Simulation summary

Q: What does ωB97M-V//ωB97X-D3(BJ) give for the gas-phase dissociative electron attachment e⁻ + AcOMe → OAc⁻ + CH3 (parent molecule: methyl acetate) (remark: not checked against measurements)?
A: The minimum energy thermochemically required for the reaction at 0 K is 0.54 eV.

Task: estimate the r2SCAN-D4//ωB97X-D3(BJ) result for the gas-phase dissociative ionization e⁻ + MoCl(CO)3 → Mo(CO)3 + Cl⁺ + 2 e⁻ (remark: not checked against measurements).
Answer: minimum energy thermochemically required for the reaction at 0 K 16.69 eV